scalar-relativistic r2SCAN predicts that a pair of neutral Al and W atoms in vacuum (lowest electronic state found, spin-unrestricted) has an expectation value of S² (2 Å apart) of 8.86, an expectation value of S² (2.2 Å apart) of 8.99 and an expectation value of S² (2.4 Å apart) of 8.78.

scalar-relativistic r2SCAN gives a pair of neutral Ga and Zr atoms in vacuum (lowest electronic state found, spin-unrestricted) an expectation value of S² (0.3 Å apart) of 3.75, an expectation value of S² (0.35 Å apart) of 0.75, an expectation value of S² (0.4 Å apart) of 0.89, an expectation value of S² (0.45 Å apart) of 0.76, an expectation value of S² (0.5 Å apart) of 0.76 and an expectation value of S² (0.6 Å apart) of 3.76.